DFT results

r2SCAN+rVV10 run on monoclinic SnTe2Se6 (C2/m) finished: average on-site IFC (Sn) = 133 N/m, average on-site IFC (Te) = 116 N/m, average on-site IFC (Se) = 80 N/m
r2SCAN+U run on CaLaNiFeO6 (Pc) finished: average on-site IFC (Ca) = 100 N/m, average on-site IFC (La) = 169 N/m, average on-site IFC (Ni) = 260 N/m, average on-site IFC (Fe) = 384 N/m, average on-site IFC (O) = 147 N/m
r2SCAN run on CaGd2O4 (Pnma) finished: average on-site IFC (Ca) = 97 N/m, average on-site IFC (Gd) = 241 N/m, average on-site IFC (O) = 136 N/m
r2SCAN+rVV10 run on orthorhombic Al2SrTe2Se2 (Cccm) finished: average on-site IFC (Sr) = 47 N/m, average on-site IFC (Al) = 157 N/m, average on-site IFC (Te) = 111 N/m, average on-site IFC (Se) = 112 N/m
r2SCAN run on hexagonal Sn3Pd2NiLa3 (P-62m) finished: average on-site IFC (La) = 97 N/m, average on-site IFC (Ni) = 66 N/m, average on-site IFC (Pd) = 50 N/m, average on-site IFC (Sn) = 99 N/m
r2SCAN+U run on monoclinic MgV2O10P2 (P21/c) finished: average on-site IFC (Mg) = 170 N/m, average on-site IFC (V) = 503 N/m, average on-site IFC (P) = 987 N/m, average on-site IFC (O) = 341 N/m
r2SCAN run on orthorhombic Li2KAs (Pmmn) finished: average on-site IFC (K) = 24 N/m, average on-site IFC (Li) = 48 N/m, average on-site IFC (As) = 76 N/m
r2SCAN+rVV10 run on monoclinic Hg3Tl2S4 (C2/c) finished: average on-site IFC (Tl) = 34 N/m, average on-site IFC (Hg) = 106 N/m, average on-site IFC (S) = 101 N/m
r2SCAN run on orthorhombic CaBa3Si2 (Ibam) finished: average on-site IFC (Ba) = 46 N/m, average on-site IFC (Ca) = 63 N/m, average on-site IFC (Si) = 58 N/m
r2SCAN+rVV10 run on triclinic C8H22Al2F2N2O8P2 (P-1) finished: average on-site IFC (N) = 896 N/m, average on-site IFC (H) = 231 N/m, average on-site IFC (Al) = 493 N/m, average on-site IFC (C) = 832 N/m, average on-site IFC (P) = 1058 N/m, average on-site IFC (O) = 380 N/m
r2SCAN run on tetragonal RuO2 (P42/mnm) finished: average on-site IFC (Ru) = 444 N/m, average on-site IFC (O) = 241 N/m
r2SCAN run on Ca2MnN3 (C2/c) finished: average on-site IFC (Ca) = 110 N/m, average on-site IFC (Mn) = 535 N/m, average on-site IFC (N) = 217 N/m
r2SCAN run on rhombohedral Cr3ScMg2S8 (R-3m) finished: average on-site IFC (Mg) = 111 N/m, average on-site IFC (Sc) = 149 N/m, average on-site IFC (Cr) = 180 N/m, average on-site IFC (S) = 141 N/m
r2SCAN+rVV10 run on triclinic Gd2NBr3 (P-1) finished: average on-site IFC (Gd) = 178 N/m, average on-site IFC (N) = 204 N/m, average on-site IFC (Br) = 61 N/m
r2SCAN+rVV10 run on monoclinic USb2O6 (C2/m) finished: average on-site IFC (U) = 646 N/m, average on-site IFC (Sb) = 288 N/m, average on-site IFC (O) = 201 N/m
r2SCAN run on monoclinic Mg3CaSi4O12 (C2) finished: average on-site IFC (Ca) = 159 N/m, average on-site IFC (Mg) = 170 N/m, average on-site IFC (Si) = 744 N/m, average on-site IFC (O) = 332 N/m
r2SCAN run on hexagonal RbMgCO3F (P-62m) finished: average on-site IFC (Rb) = 41 N/m, average on-site IFC (Mg) = 181 N/m, average on-site IFC (C) = 922 N/m, average on-site IFC (O) = 405 N/m, average on-site IFC (F) = 100 N/m
r2SCAN run on MoB3 (R-3m) finished: average on-site IFC (Mo) = 360 N/m, average on-site IFC (B) = 300 N/m
r2SCAN run on SmSnF7 (P21/c) finished: average on-site IFC (Sm) = 265 N/m, average on-site IFC (Sn) = 574 N/m, average on-site IFC (F) = 130 N/m
r2SCAN run on CaMg2As2 (P-3m1) finished: average on-site IFC (Ca) = 63 N/m, average on-site IFC (Mg) = 91 N/m, average on-site IFC (As) = 113 N/m
r2SCAN run on orthorhombic InBiO3 (Pnma) finished: average on-site IFC (Bi) = 196 N/m, average on-site IFC (In) = 239 N/m, average on-site IFC (O) = 140 N/m
r2SCAN run on α-GaLiO2 finished: average on-site IFC (Li) = 50 N/m, average on-site IFC (Ga) = 303 N/m, average on-site IFC (O) = 206 N/m
r2SCAN+U run on CaMnTi(PO4)3 (Cc) finished: average on-site IFC (Ca) = 112 N/m, average on-site IFC (Mn) = 342 N/m, average on-site IFC (Ti) = 383 N/m, average on-site IFC (P) = 987 N/m, average on-site IFC (O) = 346 N/m
r2SCAN run on trigonal PtMnBaO6 (P312) finished: average on-site IFC (Ba) = 74 N/m, average on-site IFC (Mn) = 399 N/m, average on-site IFC (Pt) = 738 N/m, average on-site IFC (O) = 209 N/m
r2SCAN run on orthorhombic Cu4Er3Si4 (Immm) finished: average on-site IFC (Er) = 148 N/m, average on-site IFC (Cu) = 93 N/m, average on-site IFC (Si) = 150 N/m
r2SCAN run on Li2WO4-IV (C2/c) finished: average on-site IFC (Li) = 56 N/m, average on-site IFC (W) = 796 N/m, average on-site IFC (O) = 260 N/m
r2SCAN run on Cu2In2SiS6 (Cc) finished: average on-site IFC (Cu) = 36 N/m, average on-site IFC (In) = 140 N/m, average on-site IFC (Si) = 335 N/m, average on-site IFC (S) = 149 N/m
r2SCAN run on orthorhombic SnRb2O2 (P212121) finished: average on-site IFC (Rb) = 37 N/m, average on-site IFC (Sn) = 261 N/m, average on-site IFC (O) = 131 N/m
r2SCAN run on Cs2HgF4 (I4/mmm) finished: average on-site IFC (Cs) = 32 N/m, average on-site IFC (Hg) = 164 N/m, average on-site IFC (F) = 48 N/m
r2SCAN run on tetragonal Be2GeSiN4 (I-4) finished: average on-site IFC (Be) = 214 N/m, average on-site IFC (Ge) = 504 N/m, average on-site IFC (Si) = 576 N/m, average on-site IFC (N) = 389 N/m
r2SCAN+rVV10 run on orthorhombic Cd3MgTe4 (Amm2) finished: average on-site IFC (Mg) = 79 N/m, average on-site IFC (Cd) = 77 N/m, average on-site IFC (Te) = 103 N/m
r2SCAN+rVV10 run on tetragonal Al2BaTe4 (P4/nbm) finished: average on-site IFC (Ba) = 51 N/m, average on-site IFC (Al) = 134 N/m, average on-site IFC (Te) = 98 N/m